Compound & Symmetry & Theory & Remark & CdS–ZnS mixing energy (P63mc endmembers as reference) [meV atom⁻¹] \\
\hline
trigonal Zn5CdS6 & P31m, no. 157 & DFT (PBEsol) & doubtful: it includes the strain energy of another functional's geometry & 5.495 \\